1. Cs4MnSbCl12 (P4/mmm): r2SCAN+U+rVV10 electron density-of-states effective mass 1.4 m0, conduction band effective density of states N$_c$ at 300 K 4.1e+19 cm^-3, gap to the next-higher conduction band in the same spin channel 0.27 eV, m$_h$ 9.8 m0, density of states effective mass of holes 6.2 m0, N$_V$ (300 K) 3.8e+20 cm^-3
2. BaCrSi4O10 (P4/ncc): r2SCAN+U electron density-of-states effective mass 0.67 m0, conduction band effective density of states N$_c$ at 300 K 1.4e+19 cm^-3, gap to the next-higher conduction band in the same spin channel 0.29 eV, density of states effective mass of holes 17 m0, N$_V$ (300 K) 1.7e+21 cm^-3, energy offset ΔE to the next same-spin valence band 0.00 eV
3. Fr2MgSe2 (Ibam): r2SCAN+rVV10 electron density-of-states effective mass 0.23 m0, conduction band effective density of states N$_c$ at 300 K 2.8e+18 cm^-3, energy separation between the two lowest conduction bands 1.59 eV, m$_h$ 1.5 m0, density of states effective mass of holes 1.4 m0, N$_V$ (300 K) 4.4e+19 cm^-3
4. PtCuF$_6$ (#2): r²SCAN electron density-of-states effective mass 13 m0, conduction band effective density of states N$_c$ at 300 K 1.2e+21 cm^-3, gap to the next-higher conduction band in the same spin channel 0.00 eV, energy of the opposite-spin conduction band minimum above the CBM 1.29 eV, m$_h$ 35 m0, density of states effective mass of holes 13 m0
5. MgTa2Rh3Sb3 (Cc): r²SCAN electron density-of-states effective mass 0.97 m0, conduction band effective density of states N$_c$ at 300 K 2.4e+19 cm^-3, energy separation between the two lowest conduction bands 0.18 eV, m$_h$ 1.6 m0, density of states effective mass of holes 3.6 m0, N$_V$ (300 K) 1.7e+20 cm^-3
6. Y$_6$TeO$_{12}$ (#148): r²SCAN electron density-of-states effective mass 0.89 m0, conduction band effective density of states N$_c$ at 300 K 2.1e+19 cm^-3, energy separation between the two lowest conduction bands 1.80 eV, m$_h$ 4.4 m0, density of states effective mass of holes 12 m0, N$_V$ (300 K) 1.1e+21 cm^-3
7. Tb$_2$Tl$_3$SbSe$_6$ (#12): r2SCAN+rVV10 electron density-of-states effective mass 0.27 m0, conduction band effective density of states N$_c$ at 300 K 3.6e+18 cm^-3, energy separation between the two lowest conduction bands 0.77 eV, m$_h$ 0.40 m0, density of states effective mass of holes 0.41 m0, N$_V$ (300 K) 6.7e+18 cm^-3
8. Tl$_3$Rb$_5$O (#63): r²SCAN electron density-of-states effective mass 0.80 m0, conduction band effective density of states N$_c$ at 300 K 1.8e+19 cm^-3, energy separation between the two lowest conduction bands 0.30 eV, m$_h$ 0.86 m0, density of states effective mass of holes 2.4 m0, N$_V$ (300 K) 9e+19 cm^-3
9. Rb$_6$IBr$_2$Cl$_3$ (#12): r2SCAN+rVV10 electron density-of-states effective mass 0.40 m0, conduction band effective density of states N$_c$ at 300 K 6.3e+18 cm^-3, energy separation between the two lowest conduction bands 1.05 eV, m$_h$ 2.6 m0, density of states effective mass of holes 5.0 m0, N$_V$ (300 K) 2.8e+20 cm^-3
10. C$_{12}$H$_{12}$FNO$_3$ (#2): r2SCAN+rVV10 electron density-of-states effective mass 4.7 m0, conduction band effective density of states N$_c$ at 300 K 2.6e+20 cm^-3, energy separation between the two lowest conduction bands 0.29 eV, m$_h$ 3.0 m0, density of states effective mass of holes 7.8 m0, N$_V$ (300 K) 5.5e+20 cm^-3
11. Bi$_2$RbCsO$_4$ (#5): r²SCAN electron density-of-states effective mass 1.5 m0, conduction band effective density of states N$_c$ at 300 K 4.4e+19 cm^-3, energy separation between the two lowest conduction bands 0.93 eV, m$_h$ 2.4 m0, density of states effective mass of holes 3.3 m0, N$_V$ (300 K) 1.5e+20 cm^-3
12. HfCaLi$_2$Cl$_8$ (#2): r2SCAN+rVV10 electron density-of-states effective mass 3.3 m0, conduction band effective density of states N$_c$ at 300 K 1.5e+20 cm^-3, energy separation between the two lowest conduction bands 0.29 eV, m$_h$ 5.2 m0, density of states effective mass of holes 5.4 m0, N$_V$ (300 K) 3.2e+20 cm^-3
13. AlFeTlF$_6$ (#5): r2SCAN+U electron density-of-states effective mass 1.2 m0, conduction band effective density of states N$_c$ at 300 K 3.5e+19 cm^-3, gap to the next-higher conduction band in the same spin channel 0.23 eV, energy of the opposite-spin conduction band minimum above the CBM 0.18 eV, density of states effective mass of holes 27 m0, N$_V$ (300 K) 3.6e+21 cm^-3
14. In$_2$ZnS$_4$ (#111): r²SCAN electron density-of-states effective mass 0.21 m0, conduction band effective density of states N$_c$ at 300 K 2.4e+18 cm^-3, energy separation between the two lowest conduction bands 1.36 eV, m$_h$ 1.0 m0, density of states effective mass of holes 2.2 m0, N$_V$ (300 K) 8.4e+19 cm^-3
15. NpMgK$_2$Se$_4$ (#10): r2SCAN+rVV10 electron density-of-states effective mass 14 m0, conduction band effective density of states N$_c$ at 300 K 1.4e+21 cm^-3, gap to the next-higher conduction band in the same spin channel 0.03 eV, m$_h$ 2.0 m0, density of states effective mass of holes 4.4 m0, N$_V$ (300 K) 2.4e+20 cm^-3
16. CuPS$_4$ (#15): r2SCAN+rVV10 electron density-of-states effective mass 4.1 m0, conduction band effective density of states N$_c$ at 300 K 2.1e+20 cm^-3, energy separation between the two lowest conduction bands 0.00 eV, m$_h$ 2.8 m0, density of states effective mass of holes 4.4 m0, N$_V$ (300 K) 2.3e+20 cm^-3
17. C$_4$H$_7$O$_2$N (#4): r2SCAN+rVV10 electron density-of-states effective mass 2.0 m0, conduction band effective density of states N$_c$ at 300 K 7.2e+19 cm^-3, energy separation between the two lowest conduction bands 0.44 eV, m$_h$ 6.5 m0, density of states effective mass of holes 7.6 m0, N$_V$ (300 K) 5.2e+20 cm^-3
18. MgBiAtO$_6$ (#149): r²SCAN electron density-of-states effective mass 1.1 m0, conduction band effective density of states N$_c$ at 300 K 2.9e+19 cm^-3, energy separation between the two lowest conduction bands 3.89 eV, m$_h$ 0.60 m0, density of states effective mass of holes 0.89 m0, N$_V$ (300 K) 2.1e+19 cm^-3
19. Pb$_2$CdB$_2$O$_6$ (#12): r²SCAN electron density-of-states effective mass 0.54 m0, conduction band effective density of states N$_c$ at 300 K 1e+19 cm^-3, energy separation between the two lowest conduction bands 1.34 eV, m$_h$ 1.2 m0, density of states effective mass of holes 3.5 m0, N$_V$ (300 K) 1.6e+20 cm^-3
20. InSbO$_4$ (#65): r²SCAN electron density-of-states effective mass 0.23 m0, conduction band effective density of states N$_c$ at 300 K 2.7e+18 cm^-3, energy separation between the two lowest conduction bands 3.92 eV, m$_h$ 1.7 m0, density of states effective mass of holes 1.7 m0, N$_V$ (300 K) 5.4e+19 cm^-3
21. C14H18Cl2N2Pd (P-1): r2SCAN+rVV10 electron density-of-states effective mass 8.3 m0, conduction band effective density of states N$_c$ at 300 K 6e+20 cm^-3, energy separation between the two lowest conduction bands 0.44 eV, m$_h$ 36 m0, density of states effective mass of holes 16 m0, N$_V$ (300 K) 1.5e+21 cm^-3
22. SnCuLaSeS$_2$ (#63): r²SCAN electron density-of-states effective mass 2.2 m0, conduction band effective density of states N$_c$ at 300 K 8.1e+19 cm^-3, energy separation between the two lowest conduction bands 0.00 eV, m$_h$ 1.3 m0, density of states effective mass of holes 1.9 m0, N$_V$ (300 K) 6.7e+19 cm^-3
23. RbTl2CdCl5 (Immm): r2SCAN+rVV10 electron density-of-states effective mass 0.40 m0, conduction band effective density of states N$_c$ at 300 K 6.3e+18 cm^-3, energy separation between the two lowest conduction bands 0.74 eV, m$_h$ 0.83 m0, density of states effective mass of holes 2.2 m0, N$_V$ (300 K) 8.3e+19 cm^-3
24. Fe$_2$NbV$_3$P$_6$O$_{24}$ (#1): r2SCAN+U electron density-of-states effective mass 19 m0, conduction band effective density of states N$_c$ at 300 K 2.1e+21 cm^-3, gap to the next-higher conduction band in the same spin channel 0.02 eV, energy of the opposite-spin conduction band minimum above the CBM 0.01 eV, m$_h$ 35 m0, density of states effective mass of holes 11 m0